Simulation summary

r2SCAN+rVV10 gives the Br(Te) defect in rhombohedral GeTe a net atomic charge of Br from Bader analysis, defect charge state +1 of -0.52 e.
r2SCAN predicts that the Br(O) defect in bixbyite In2O3 has a net atomic charge of Br from Bader analysis, defect charge state +1 of -0.52 e.